[ωB97M-V//ωB97X-D3(BJ)] gas-phase dissociative ionization e⁻ + CF3COMe → CF3 + CH3CO⁺ + 2 e⁻, parent molecule: 1,1,1-trifluoroacetone: 0 K thermochemical limit for the reaction = 10.56 eV
[LAK on r²SCAN geometries] 3C-SiC crystal (F-43m) with 1.8×10²¹ bismuth atoms per cubic centimeter incorporated on 3.7% of its carbon sites, periodic array of neutral dopants, at the undoped r2SCAN lattice, no spin-orbit coupling (remark: not checked against measurements): cell volume times rms matrix element of the dopant potential between conduction states separated by 0.96 Å⁻¹ and lying 0.89 eV from the band edge = 170 eV Å³